Relaxed structures from a DFT study of interstitial H near the interface of Al2SiO5 on GaN(0001)

They can include metastable forms and reference structures, such as a clean host or a free molecule. Learned potentials proposed many of the starting structures, and made any amorphous part.

A periodic cell (Al30Ga75H5N75O76Si15, charge +1), relaxed in r2SCAN:
276
Lattice="11.4785 0 0 -0.4415 11.47 0 0.5053 -0.5656 23.5528" pbc="T T T"
N 3.588 0.911 0.025
N 7.233 8.594 0.04
N 0.988 10.12 0.038
N 0.473 1.65 0.069
N 2.7 3.949 0.073
N 8.075 5.535 0.072
N 10.275 7.826 0.051
N 9.377 10.857 0.081
Ga 8.451 0.694 0.528
Ga 5.385 1.488 0.49
Ga 3.633 7.513 0.544
Ga 7.566 3.729 0.575
Ga 4.514 4.5 0.565
Ga 1.411 5.277 0.612
Ga 9.875 5.988 0.604
Ga 6.694 6.813 0.621
Ga 0.577 8.314 0.647
Ga 5.843 9.814 0.571
Ga 2.811 10.543 0.595
Ga 2.249 2.182 0.69
Ga 10.7 2.99 0.674
Ga 8.935 9.062 0.72
Ga -0.334 11.364 0.723
N 8.469 0.676 2.498
N 5.401 1.441 2.473
N 7.596 3.734 2.532
N 4.516 4.487 2.541
N 3.616 7.549 2.532
N 5.847 9.873 2.532
N 2.294 2.185 2.615
N 10.692 2.971 2.611
N 1.424 5.284 2.567
N 9.826 6.028 2.564
N 6.725 6.803 2.579
N 0.56 8.322 2.582
N 8.947 9.091 2.638
N 2.757 10.611 2.556
N -0.347 11.37 2.64
Ga 6.711 0.179 3.178
Ga 3.65 0.919 3.193
Ga 8.909 2.459 3.186
Ga 5.832 3.221 3.173
Ga 2.754 3.993 3.186
Ga 11.144 4.763 3.22
Ga 8.048 5.521 3.188
Ga 4.949 6.277 3.167
Ga 1.882 7.051 3.224
Ga 10.273 7.806 3.228
Ga 7.157 8.586 3.209
Ga 4.08 9.33 3.176
Ga 1.003 10.105 3.234
Ga 9.35 10.887 3.234
Ga 0.532 1.691 3.257
N 6.722 0.181 5.141
N 8.922 2.46 5.145
N 5.838 3.228 5.136
N 2.749 3.993 5.147
N 8.051 5.523 5.149
N 4.952 6.288 5.127
N 4.079 9.348 5.141
N 3.641 0.934 5.153
N 0.539 1.695 5.204
N 11.143 4.76 5.166
N 1.872 7.059 5.17
N 10.267 7.828 5.176
N 7.16 8.595 5.163
N 0.989 10.119 5.183
N 9.363 10.892 5.181
Ga 11.574 -0.091 5.831
Ga 8.48 0.689 5.81
Ga 5.4 1.452 5.791
Ga 2.318 2.212 5.797
Ga 10.684 2.978 5.792
Ga 7.603 3.738 5.78
Ga 4.515 4.512 5.77
Ga 1.434 5.271 5.789
Ga 9.819 6.04 5.783
Ga 6.711 6.801 5.767
Ga 3.647 7.564 5.787
Ga 0.557 8.335 5.816
Ga 8.929 9.1 5.8
Ga 5.833 9.868 5.797
Ga 2.762 10.62 5.803
N 5.396 1.462 7.749
N 10.685 2.985 7.749
N 7.609 3.741 7.745
N 4.513 4.522 7.728
N 1.435 5.279 7.739
N 9.832 6.051 7.732
N 6.709 6.807 7.72
N 3.649 7.566 7.735
N 11.567 -0.089 7.804
N 8.489 0.693 7.77
N 2.313 2.216 7.766
N 0.569 8.352 7.769
N 8.937 9.106 7.758
N 5.831 9.879 7.758
N 2.757 10.626 7.765
Ga 8.052 5.551 8.318
Ga 6.721 0.195 8.392
Ga 3.64 0.934 8.394
Ga 0.532 1.715 8.367
Ga 8.933 2.471 8.405
Ga 5.826 3.256 8.365
Ga 2.759 4.017 8.376
Ga 11.151 4.77 8.357
Ga 4.954 6.295 8.402
Ga 1.895 7.061 8.38
Ga 10.277 7.838 8.371
Ga 7.162 8.586 8.363
Ga 4.067 9.332 8.411
Ga 1.006 10.13 8.429
Ga 9.343 10.88 8.439
N 0.516 1.723 10.334
N 5.821 3.277 10.321
N 2.751 4.028 10.344
N 11.165 4.77 10.316
N 8.072 5.581 10.254
N 1.905 7.061 10.317
N 10.309 7.84 10.32
N 7.159 8.587 10.299
N 6.716 0.22 10.351
N 3.631 0.942 10.367
N 8.938 2.488 10.394
N 4.953 6.286 10.368
N 4.057 9.312 10.361
N 1.011 10.156 10.431
N 9.32 10.889 10.439
Ga 7.601 3.828 10.843
Ga 11.552 -0.065 10.913
Ga 5.387 1.483 10.937
Ga 2.292 2.239 10.871
Ga 1.441 5.312 10.945
Ga 9.835 6.064 10.855
Ga 6.72 6.815 10.927
Ga 0.597 8.328 10.933
Ga 5.833 9.865 10.882
Ga 10.703 3.018 10.968
Ga 4.504 4.535 11.028
Ga 8.914 9.046 11.033
Ga 8.447 0.716 11.083
Ga 3.643 7.543 11.113
Ga 2.818 10.617 11.079
H 8.964 8.716 12.521
O 2.226 2.238 12.746
O 7.521 3.957 12.704
O 9.799 5.717 12.717
O 6.854 6.529 12.739
O 5.8 9.955 12.665
O 11.48 0.351 12.79
O 5.387 1.88 12.812
O 0.984 8.203 12.755
O 8.127 1.108 12.941
O 11.079 3.169 12.888
O 4.17 4.238 12.9
O 1.196 5.469 12.851
O 3.566 7.128 12.9
O 3.274 10.652 12.859
Al 6.998 2.438 13.366
H 10.755 11.142 13.421
Al 0.656 1.869 13.54
Al 11.151 4.855 13.464
Al 8.204 5.534 13.522
Al 3.817 2.322 13.599
Al 2.139 6.695 13.774
Si 6.301 9.863 14.134
O 7.948 10.093 14.097
Si 0.553 8.846 14.177
Si 4.284 4.824 14.431
Al 6.371 7.055 14.397
O 10.493 9.086 14.371
Si 2.846 10.901 14.371
O 1.368 10.205 14.455
Al 8.265 0.422 14.636
O 3.349 1.006 14.681
O 8.157 7.152 14.671
O 8.655 4.534 14.914
O 5.601 5.58 14.871
O 5.784 8.574 14.908
Al 8.874 8.765 14.883
O 6.534 -0.292 15.125
O 7.213 2.175 15.067
O 4.111 3.308 15.116
O 2.962 5.57 15.086
O 1.078 7.541 15.075
O 0.65 1.668 15.21
O 11.169 5.232 15.238
O 9.512 0.771 15.723
O 3.59 10.373 15.806
Si 9.743 4.766 16.011
Al 0.084 6.73 16.458
O 8.747 9.367 16.471
Al 1.003 0.777 16.588
Si 6.627 2.388 16.558
Al 5.61 -0.369 16.668
O 5.244 1.5 16.732
Al 3.547 2.406 16.693
O 10.125 3.385 16.821
O 1.81 3.503 16.86
Al 2.815 5.062 16.945
O 9.713 6.117 16.949
O 0.754 10.538 16.858
O 6.572 3.862 17.123
O 2.642 0.971 17.3
Al 9.456 1.526 17.259
O 1.471 6.16 17.408
O 11.162 8.122 17.432
Al 2.65 10.648 17.381
O 7.632 1.523 17.541
Al 0.284 3.238 17.636
O 4.002 3.866 17.733
O 3.895 6.592 17.67
O 6.725 6.744 17.691
O 6.539 10.151 17.748
O 11.334 1.392 17.915
Si 8.169 9.74 17.882
Si 0.399 9.403 17.979
Al 8.437 6.714 18.228
O 2.043 9.046 18.175
O 4.207 10.811 18.208
O 9.316 -0.255 18.41
Al 2.419 7.311 18.445
Si 5.336 6.888 18.488
Al 5.566 4.076 18.552
O 8.417 8.427 18.814
O 9.197 2.485 19.137
O 11.349 4.083 19.098
O 8.834 5.246 19.223
O 4.98 8.298 19.215
Al 5.432 10.053 19.217
O 11.262 10.19 19.209
Al 10.77 0.143 19.305
Al 7.536 1.699 19.391
O 5.397 5.576 19.519
O 6.231 2.84 19.613
Si 9.781 4.013 19.561
O 7.02 0.09 20.007
O 2.049 6.939 20.044
O 10.685 0.897 20.947
O 5.33 9.984 21.082
O 10.118 3.699 21.188
O 1.74 -0.399 21.299
O 7.754 2.038 21.267
O 1.437 2.543 21.292
O 2.317 4.713 21.297
O 9.368 7.288 21.281
O 6.341 7.493 21.338
O 8.024 9.841 21.326
O 4.639 2.652 21.389
O 0.223 5.976 21.438
O 0.226 8.615 21.445
O 2.917 9.005 21.364
Si 6.274 2.959 21.485
Al 0.456 4.201 21.539
O 6.734 4.498 21.488
Al 5.675 5.866 21.489
Si 2.43 6.339 21.484
O 4.056 6.658 21.479
Si 6.728 10.768 21.487
Al 4.598 8.415 21.561
Al 9.473 2.091 21.661
Al 7.919 8.126 21.691
Al 0.857 0.977 21.772
Al 3.064 3.199 21.777
Si 10.854 7.284 21.841
Si 1.509 9.563 21.816
H 4.04 0.342 22.558
H 8.524 4.977 22.604
H 9.883 10.22 22.614
N 7.174 -0.354 23.251
N 6.336 2.676 23.386
N 2.308 6.506 23.353
N 9.464 1.911 23.502
N 11.68 4.141 23.489
N 5.473 5.703 23.518
N 4.623 8.72 23.505

A periodic cell (Al30Ga75H5N75O76Si15, charge +1), relaxed in r2SCAN:
276
Lattice="11.4785 0 0 -0.4415 11.47 0 0.5053 -0.5656 23.5528" pbc="T T T"
N 3.579 0.924 0.029
N 7.225 8.593 0.047
N 0.991 10.14 0.038
N 0.456 1.667 0.074
N 2.675 3.966 0.081
N 8.052 5.553 0.094
N 10.274 7.848 0.071
N 9.374 10.869 0.084
Ga 8.453 0.72 0.507
Ga 5.378 1.486 0.495
Ga 3.62 7.53 0.534
Ga 10.672 3.014 0.65
Ga 7.552 3.734 0.563
Ga 4.483 4.519 0.588
Ga 1.401 5.302 0.626
Ga 9.861 6.003 0.614
Ga 6.673 6.821 0.632
Ga 5.84 9.826 0.562
Ga 2.811 10.556 0.593
Ga 2.236 2.195 0.692
Ga 0.583 8.331 0.657
Ga 8.924 9.079 0.727
Ga -0.338 11.377 0.724
N 8.468 0.686 2.486
N 5.395 1.442 2.476
N 7.59 3.739 2.524
N 3.612 7.561 2.531
N 5.843 9.879 2.526
N 2.29 2.192 2.616
N 10.685 2.982 2.596
N 4.502 4.499 2.555
N 1.421 5.296 2.58
N 9.821 6.039 2.572
N 6.713 6.808 2.586
N 0.56 8.334 2.59
N 8.942 9.098 2.642
N 2.756 10.617 2.554
N -0.347 11.377 2.64
Ga 6.712 0.184 3.168
Ga 3.643 0.924 3.193
Ga 0.525 1.701 3.248
Ga 8.907 2.467 3.174
Ga 5.825 3.227 3.161
Ga 2.743 3.998 3.195
Ga 11.139 4.769 3.215
Ga 8.041 5.527 3.181
Ga 4.938 6.288 3.174
Ga 1.881 7.062 3.231
Ga 10.272 7.816 3.229
Ga 7.151 8.592 3.204
Ga 4.077 9.338 3.174
Ga 1.004 10.115 3.237
Ga 9.349 10.896 3.226
N 6.723 0.182 5.133
N 8.928 2.464 5.133
N 5.835 3.231 5.122
N 8.052 5.526 5.141
N 4.948 6.291 5.134
N 4.075 9.351 5.14
N 3.635 0.932 5.155
N 0.542 1.696 5.197
N 2.744 3.989 5.157
N 11.147 4.76 5.163
N 1.873 7.063 5.179
N 10.274 7.83 5.178
N 7.16 8.595 5.158
N 0.994 10.123 5.188
N 9.37 10.89 5.173
Ga 11.579 -0.088 5.827
Ga 8.488 0.69 5.787
Ga 5.396 1.456 5.772
Ga 2.316 2.209 5.807
Ga 10.692 2.978 5.783
Ga 7.601 3.738 5.757
Ga 4.513 4.51 5.766
Ga 1.436 5.273 5.792
Ga 9.822 6.038 5.772
Ga 6.712 6.801 5.761
Ga 3.647 7.57 5.792
Ga 0.562 8.342 5.821
Ga 8.93 9.098 5.788
Ga 5.832 9.866 5.784
Ga 2.763 10.62 5.815
N 8.508 0.688 7.741
N 5.391 1.464 7.724
N 10.708 2.977 7.74
N 7.611 3.735 7.715
N 4.511 4.513 7.723
N 1.445 5.278 7.745
N 9.842 6.041 7.72
N 6.713 6.799 7.714
N 3.654 7.569 7.742
N 8.941 9.093 7.746
N 5.832 9.868 7.743
N 11.578 -0.092 7.801
N 2.315 2.204 7.786
N 0.581 8.36 7.778
N 2.762 10.618 7.787
Ga 6.726 0.196 8.328
Ga 5.833 3.25 8.349
Ga 11.161 4.761 8.348
Ga 8.06 5.537 8.296
Ga 3.654 0.924 8.405
Ga 0.535 1.7 8.391
Ga 8.945 2.476 8.359
Ga 2.762 4.007 8.381
Ga 4.954 6.285 8.386
Ga 1.902 7.061 8.384
Ga 10.289 7.827 8.354
Ga 7.164 8.581 8.35
Ga 4.079 9.329 8.429
Ga 9.359 10.864 8.412
Ga 1.005 10.138 8.46
N 8.086 5.552 10.226
N 6.73 0.224 10.253
N 8.963 2.494 10.329
N 5.832 3.267 10.301
N 11.18 4.754 10.311
N 4.952 6.263 10.347
N 1.916 7.057 10.325
N 10.333 7.817 10.297
N 7.159 8.57 10.295
N 3.661 0.921 10.39
N 0.522 1.7 10.381
N 2.754 4.007 10.36
N 4.08 9.3 10.396
N 9.327 10.851 10.402
N 1.003 10.175 10.482
Ga 7.612 3.8 10.84
Ga 9.842 6.047 10.832
Ga 8.457 0.712 10.932
Ga 5.437 1.468 10.921
Ga 2.316 2.211 10.877
Ga 1.446 5.305 10.942
Ga 6.729 6.781 10.873
Ga 0.606 8.328 10.94
Ga 5.863 9.885 10.882
Ga 11.506 -0.075 11.016
Ga 10.705 3.013 10.962
Ga 4.519 4.513 11.017
Ga 8.926 9.009 10.997
Ga 3.66 7.516 11.114
Ga 2.833 10.599 11.117
H 9.029 8.607 12.468
O 6.004 10.366 12.594
O 7.604 3.837 12.694
O 9.797 5.687 12.679
O 6.831 6.399 12.663
O 8.388 1.086 12.802
O 5.518 1.811 12.793
O 2.273 2.089 12.776
O 1.185 5.477 12.846
O 1.058 8.248 12.751
O 11.128 0.365 12.896
O 11.128 3.169 12.946
O 4.187 4.158 12.891
O 3.61 7.039 12.901
O 3.284 10.539 12.911
Al 0.638 1.779 13.437
Al 7.174 2.266 13.403
Al 11.138 4.875 13.482
Al 8.198 5.449 13.479
Al 3.944 2.25 13.563
Al 9.519 0.175 13.844
Al 2.176 6.647 13.775
O 8.173 10.085 13.96
Si 6.484 10.078 14.063
Si 0.619 8.841 14.187
Al 6.366 7.067 14.259
Si 4.317 4.777 14.417
O 10.551 8.908 14.432
Si 2.928 10.847 14.43
O 1.37 10.242 14.544
O 8.145 7.066 14.573
O 5.943 8.667 14.603
O 3.557 0.96 14.725
Al 8.888 8.638 14.797
O 8.74 4.551 14.888
O 5.554 5.649 14.852
H 0.858 0.274 14.995
O 6.563 -0.288 15.149
O 0.895 1.251 15.134
O 7.295 2.375 15.078
O 4.248 3.246 15.087
O 2.921 5.403 15.081
O 1.222 7.548 15.066
O 11.18 5.322 15.242
O 9.797 0.751 15.419
O 3.626 10.306 15.857
Si 9.75 4.854 16.034
Al 0.108 6.811 16.407
O 8.658 9.233 16.372
Al 4.001 2.271 16.602
Si 6.874 2.424 16.575
Al 5.293 11.018 16.654
O 5.55 1.441 16.819
Al 1.303 1.291 16.886
O 10.051 3.53 16.922
Al 2.723 4.946 16.916
Al 9.546 1.098 17.035
O 1.481 3.252 16.964
O 9.706 6.22 16.958
O 0.885 10.88 17.053
O 6.604 3.857 17.203
O 11.256 8.309 17.24
O 2.968 1.09 17.382
O 1.422 6.098 17.398
Al 2.744 10.705 17.422
O 7.928 1.611 17.572
O 3.95 3.797 17.631
O 3.861 6.56 17.637
O 6.691 6.767 17.688
O 6.59 10.088 17.741
Si 8.188 9.634 17.804
Al 11.493 3.334 17.882
Si 0.471 9.542 17.93
O 11.236 1.448 17.982
O 2.081 9.072 18.118
O 9.436 -0.366 18.212
Al 8.395 6.724 18.212
O 4.306 10.8 18.216
Al 2.406 7.312 18.397
Si 5.292 6.859 18.473
Al 5.513 4.031 18.558
O 8.472 8.407 18.806
O 4.965 8.272 19.215
Al 5.494 10.008 19.214
O 11.264 10.153 19.229
Al 10.759 0.093 19.328
O 8.753 5.341 19.288
Al 7.53 1.726 19.427
O 11.259 4.187 19.359
O 5.333 5.54 19.493
O 9.122 2.602 19.57
O 6.148 2.768 19.599
Si 9.66 4.155 19.795
O 7.168 0.038 19.95
O 2.055 6.968 20.003
O 10.644 0.893 20.937
O 5.378 9.99 21.059
O 1.718 -0.36 21.299
O 1.375 2.567 21.299
O 2.312 4.719 21.272
O 9.39 7.264 21.306
O 6.344 7.467 21.325
O 2.917 9.061 21.343
O 8.059 9.809 21.346
O 7.601 1.944 21.365
O 4.573 2.59 21.413
O 10.025 3.876 21.407
Si 6.195 2.913 21.541
Al 0.428 4.242 21.54
O 6.656 4.453 21.467
Al 5.634 5.858 21.498
O 0.324 6.056 21.484
Si 2.374 6.352 21.464
O 4.022 6.678 21.474
Al 4.586 8.43 21.541
O 0.217 8.662 21.461
Si 6.781 10.771 21.477
Al 9.384 2.157 21.563
Al 7.923 8.094 21.706
Al 0.805 0.995 21.783
Al 3.017 3.202 21.79
Si 1.51 9.603 21.816
Si 10.872 7.326 21.873
H 4.033 0.363 22.561
H 8.53 4.997 22.627
H 9.882 10.223 22.618
N 7.178 -0.356 23.246
N 9.444 1.931 23.446
N 6.289 2.693 23.428
N 2.307 6.523 23.361
N 11.68 4.175 23.504
N 5.456 5.711 23.519
N 4.62 8.735 23.49

A periodic cell (Al30Ga75H5N75O76Si15, net moment 1 μB), relaxed in r2SCAN:
276
Lattice="11.4785 0 0 -0.4415 11.47 0 0.5053 -0.5656 23.5528" pbc="T T T"
N 3.595 0.911 0.028
N 7.244 8.599 0.043
N 1 10.119 0.038
N 0.477 1.648 0.057
N 2.706 3.947 0.089
N 8.086 5.54 0.072
N 10.288 7.831 0.057
N 9.388 10.859 0.076
Ga 8.463 0.708 0.506
Ga 5.391 1.486 0.495
Ga 3.649 7.522 0.541
Ga 7.58 3.724 0.553
Ga 4.52 4.502 0.577
Ga 1.424 5.278 0.628
Ga 9.886 5.991 0.606
Ga 6.707 6.816 0.623
Ga 5.854 9.823 0.564
Ga 2.824 10.54 0.589
Ga 2.251 2.177 0.69
Ga 10.7 2.987 0.655
Ga 0.589 8.317 0.653
Ga 8.946 9.067 0.72
Ga -0.323 11.365 0.716
N 8.476 0.677 2.485
N 5.402 1.438 2.477
N 7.604 3.732 2.518
N 4.517 4.489 2.55
N 3.622 7.551 2.534
N 5.852 9.872 2.53
N 2.298 2.181 2.615
N 10.698 2.969 2.599
N 1.433 5.285 2.58
N 9.833 6.029 2.566
N 6.73 6.802 2.58
N 0.568 8.322 2.587
N 8.954 9.09 2.637
N 2.763 10.608 2.553
N -0.34 11.368 2.635
Ga 6.719 0.179 3.17
Ga 3.65 0.915 3.196
Ga 8.916 2.459 3.175
Ga 5.838 3.22 3.163
Ga 2.757 3.988 3.193
Ga 11.149 4.759 3.216
Ga 8.053 5.519 3.181
Ga 4.953 6.279 3.17
Ga 1.89 7.052 3.232
Ga 10.28 7.806 3.231
Ga 7.163 8.585 3.204
Ga 4.084 9.331 3.177
Ga 1.01 10.104 3.236
Ga 9.357 10.887 3.226
Ga 0.535 1.689 3.253
N 6.723 0.178 5.132
N 8.928 2.459 5.132
N 5.837 3.226 5.122
N 8.053 5.521 5.14
N 4.951 6.286 5.13
N 4.075 9.346 5.142
N 3.634 0.925 5.155
N 0.542 1.689 5.199
N 2.746 3.984 5.153
N 11.148 4.755 5.162
N 1.873 7.058 5.179
N 10.273 7.825 5.178
N 7.161 8.59 5.157
N 0.992 10.115 5.185
N 9.369 10.886 5.172
Ga 11.578 -0.096 5.833
Ga 8.486 0.685 5.794
Ga 5.394 1.451 5.777
Ga 2.315 2.204 5.812
Ga 10.691 2.973 5.788
Ga 7.601 3.734 5.764
Ga 4.513 4.506 5.77
Ga 1.436 5.267 5.796
Ga 9.822 6.033 5.779
Ga 6.712 6.796 5.766
Ga 3.647 7.563 5.796
Ga 0.56 8.337 5.83
Ga 8.929 9.095 5.796
Ga 5.832 9.862 5.787
Ga 2.759 10.613 5.821
N 8.497 0.687 7.744
N 5.379 1.462 7.726
N 10.698 2.978 7.739
N 7.6 3.735 7.718
N 4.502 4.512 7.723
N 1.437 5.276 7.744
N 9.833 6.04 7.722
N 6.704 6.798 7.718
N 3.645 7.563 7.743
N 5.825 9.868 7.741
N 11.567 -0.097 7.8
N 2.305 2.203 7.783
N 0.569 8.358 7.785
N 8.931 9.094 7.752
N 2.746 10.613 7.787
Ga 6.713 0.195 8.34
Ga 8.052 5.536 8.307
Ga 3.638 0.92 8.413
Ga 0.522 1.697 8.397
Ga 8.935 2.477 8.37
Ga 5.821 3.249 8.358
Ga 2.753 4.005 8.393
Ga 11.153 4.761 8.36
Ga 4.944 6.281 8.4
Ga 1.89 7.059 8.396
Ga 10.275 7.826 8.37
Ga 7.154 8.581 8.361
Ga 4.07 9.327 8.428
Ga 9.348 10.868 8.428
Ga 0.99 10.137 8.48
N 8.072 5.556 10.233
N 6.702 0.229 10.263
N 8.944 2.499 10.331
N 5.811 3.269 10.305
N 11.166 4.762 10.312
N 1.895 7.06 10.331
N 10.306 7.82 10.309
N 7.141 8.574 10.302
N 3.63 0.914 10.385
N 0.496 1.696 10.363
N 2.739 4.008 10.362
N 4.936 6.263 10.359
N 4.068 9.302 10.381
N 9.303 10.864 10.411
N 0.973 10.175 10.502
Ga 7.594 3.802 10.847
Ga 8.427 0.724 10.949
Ga 5.395 1.47 10.931
Ga 2.282 2.209 10.887
Ga 9.828 6.046 10.856
Ga 6.714 6.784 10.889
Ga 5.841 9.887 10.9
Ga 10.693 3.014 10.977
Ga 4.499 4.511 11.045
Ga 1.433 5.305 10.966
Ga 0.581 8.325 10.961
Ga 8.905 9.023 11.012
Ga 11.478 -0.057 11.058
Ga 3.641 7.528 11.118
Ga 2.814 10.59 11.127
H 9.011 8.672 12.494
O 6.01 10.353 12.61
O 2.219 2.11 12.749
O 7.559 3.852 12.695
O 9.788 5.695 12.704
O 6.839 6.429 12.678
O 8.312 1.11 12.814
O 5.434 1.827 12.786
O 0.969 8.191 12.776
O 11.059 0.401 12.92
O 11.089 3.178 12.883
O 4.157 4.175 12.912
O 1.186 5.469 12.868
O 3.574 7.088 12.897
O 3.297 10.401 12.894
Al 7.081 2.288 13.401
Al 0.605 1.807 13.521
Al 11.136 4.852 13.491
Al 8.185 5.445 13.507
Al 3.853 2.253 13.605
Al 2.153 6.679 13.797
Al 9.461 0.222 13.86
O 8.136 10.12 14.023
Si 6.442 10.097 14.104
Si 0.548 8.834 14.204
Al 6.344 7.057 14.285
Si 4.275 4.775 14.446
O 1.31 10.238 14.448
Si 2.868 10.795 14.383
O 10.487 8.876 14.481
O 3.45 0.894 14.623
O 8.12 7.048 14.626
O 5.944 8.666 14.637
O 5.564 5.604 14.843
O 8.76 4.484 14.869
Al 8.826 8.647 14.858
O 7.041 2.444 15.067
O 4.064 3.266 15.134
O 2.958 5.542 15.101
O 1.159 7.561 15.106
O 6.462 -0.26 15.162
O 0.764 1.771 15.2
O 11.203 5.253 15.269
O 9.554 0.897 15.44
H 10.83 -0.113 15.822
O 3.547 10.281 15.848
Si 9.768 4.763 16.023
O 8.639 9.274 16.423
Al 0.977 0.694 16.495
Al 0.11 6.754 16.459
Si 6.613 2.449 16.567
Al 5.591 -0.347 16.65
O 5.246 1.536 16.832
Al 3.535 2.418 16.751
O 10.114 3.366 16.835
O 1.812 3.524 16.923
O 0.837 10.48 16.913
Al 2.807 5.065 16.966
O 9.699 6.117 16.951
Al 9.46 1.458 17.063
O 6.587 3.9 17.224
O 2.618 0.962 17.256
O 1.483 6.179 17.431
Al 2.648 10.636 17.41
O 7.71 1.595 17.504
O 11.17 8.113 17.479
Al 0.278 3.201 17.646
O 3.909 6.61 17.701
O 6.728 6.782 17.745
O 3.997 3.888 17.771
Si 8.14 9.716 17.84
O 6.522 10.13 17.763
O 11.301 1.377 17.861
Si 0.419 9.383 18.043
O 9.338 -0.257 18.248
Al 8.451 6.731 18.241
O 4.203 10.823 18.224
O 2.053 9.034 18.287
Si 5.337 6.898 18.532
Al 2.429 7.306 18.48
Al 5.552 4.077 18.604
O 8.447 8.45 18.821
O 11.346 4.062 19.108
Al 10.742 0.164 19.24
Al 5.434 10.067 19.218
O 11.23 10.205 19.225
O 9.182 2.51 19.319
O 8.859 5.285 19.259
O 4.97 8.301 19.288
Al 7.543 1.719 19.368
O 6.212 2.818 19.645
Si 9.79 4.043 19.607
O 5.394 5.583 19.56
O 7.075 0.085 19.974
O 2.068 6.92 20.076
O 10.688 0.892 20.907
O 5.348 10.017 21.087
O 10.138 3.75 21.24
O 1.757 -0.396 21.301
O 7.709 1.99 21.316
O 1.434 2.544 21.302
O 2.333 4.707 21.327
O 9.385 7.302 21.291
O 6.364 7.49 21.346
O 8.043 9.855 21.338
O 4.629 2.613 21.417
O 0.246 8.616 21.444
O 2.936 9.014 21.367
Si 6.264 2.932 21.501
O 6.724 4.474 21.504
Al 5.692 5.863 21.506
O 0.236 5.979 21.455
Si 2.454 6.332 21.512
O 4.075 6.662 21.51
Al 4.622 8.424 21.525
Si 6.753 10.796 21.478
Al 9.46 2.11 21.578
Al 0.467 4.206 21.563
Al 7.936 8.139 21.694
Al 0.845 0.969 21.752
Al 3.062 3.185 21.795
Si 10.872 7.289 21.847
Si 1.527 9.566 21.814
H 4.05 0.345 22.56
H 8.546 4.986 22.604
H 9.896 10.219 22.609
N 7.185 -0.349 23.253
N 6.332 2.677 23.409
N 2.321 6.506 23.371
N 9.476 1.917 23.454
N 11.697 4.148 23.508
N 5.486 5.703 23.531
N 4.638 8.725 23.495
